We ran PET-MAD-S 1.6 (machine-learned potential) on TaW2B4 (Immm) and found that its lowest zone-center optical phonon frequency (negative if imaginary) is 123.8 cm-1.

When rhombohedral In<sub>3</sub>MgEu<sub>4</sub> (No. 166) is calculated with DFT (PBEsol), the density of states N(E) averaged over approximately E<sub>F</sub> ± 0.2 eV is 2.169 states/eV per atom, the spin polarisation in the vicinity of the Fermi level is 72.05 %, the Voigt–Reuss–Hill shear modulus is 19.05 GPa, the polycrystalline Young's modulus (Hill) is 48.63 GPa, the C<sub>11</sub> is 75.67 GPa and the C<sub>12</sub> is 21.73 GPa.

We ran SevenNet-0+D3(BJ) (machine-learned potential) on tetragonal Hf<sub>4</sub>O<sub>4</sub>TeS<sub>3</sub> (No. 107) (remark: without LO-TO splitting) and found that its highest optical phonon frequency at Γ is 672 cm-1.

We ran rev-vdW-DF2 on trigonal ordered In<sub>0.25</sub>Ga<sub>0.75</sub>P (No. 156) and found that its electron effective mass m* is 0.13 mₑ.